Simulation summary

CaAl<sub>2</sub>Si<sub>2</sub> in I4/mmm, #139; RPBE (remark: −1.26 eV on another face); RPBE adsorption energy of O -1.884 eV
CdZnTe<sub>2</sub> in I-42d, #122, point defect Bi<sub>Te</sub>; the study of a defect (r²SCAN+rVV10, against HSE06's band edges, with one trapped carrier's self-interaction removed); E<sub>f</sub>(defect) at E<sub>F</sub> = (E<sub>V</sub> + E<sub>C</sub>)/2 for the most favorable chemical potentials 0.85 eV
Cu<sub>2</sub>InAlTe<sub>4</sub> in I-4, #82; an optimally tuned hybrid with spin-orbit coupling; calculated band gap 1.56 eV
AcTaO<sub>4</sub> in Cmc2<sub>1</sub>, #36; DFT-r2SCAN; calculated E<sub>g</sub> (direct) 3.81 eV
BaCaSi in Pnma, #62; DFT-r2SCAN; volume 33.0 Å^3/atom
La<sub>3</sub>GaO<sub>6</sub> in Cmc2<sub>1</sub>, #36, point defect Na<sub>i</sub>; the study of a defect (r²SCAN, against HSE06's band edges); E<sub>f</sub>(defect) at E<sub>F</sub> = (E<sub>V</sub> + E<sub>C</sub>)/2 for the most favorable chemical potentials 0.76 eV; energy to form the interstitial from its elemental reservoir at a mid-gap Fermi level 0.23 eV
Ca7Mg4PdO12 in P3m1; PBE0; magnetization M 0.00 μB/atom
(010) Ti<sub>3</sub>ON surface in Imm2, #44; DFT-r2SCAN; E<sub>surf</sub> 1.62 J m⁻²
Hg<sub>2</sub>CdZnS<sub>4</sub> in I-4, #82; HSE06+D3; calculated E<sub>g</sub> (direct) 1.51 eV; calculated E<sub>gap</sub> with SO coupling 1.50 eV; density ρ 6.32 g/cc; decomposition energy (negative if stable) 10 meV per atom
rhombohedral bismuth ferrite; r²SCAN+rVV10; flatness of the Wulff polyhedron 1
Li<sub>2</sub>V<sub>2</sub>Si<sub>2</sub>O<sub>9</sub> in Pbcn, #60; r²SCAN+U; density ρ 3.48 g/cc; decomposition energy (negative if stable) 28 meV per atom
Al<sub>2</sub>GeTe in I-42d, #122; r²SCANh; calculated band gap 1.77 eV
(100) GdCoGa<sub>2</sub> surface in Cmcm, #63; DFT-r2SCAN; meta-GGA (r2SCAN) adsorption energy for *F -2.67 eV
PrMnO4 in I41/amd; r²SCAN+rVV10; enthalpy of formation -2.63 eV/atom
B11 ZrAg in P4/nmm; DFT-r2SCAN; elongation of the equilibrium crystal habit 1; flatness of the Wulff polyhedron 1.21; relative area of the most exposed facet family in the Wulff construction 26 %; area-weighted mean surface energy from the Wulff construction 1.60 J m⁻²; 5 nm particle formation energy 0.128 eV/atom; sphericity Ψ of the equilibrium particle shape 0.96
calcium metagermanate (CaGeO<sub>3</sub>) in C2/c, #15; DFT-r2SCAN (remark: without LO-TO splitting); highest Γ-point phonon frequency 915 1/cm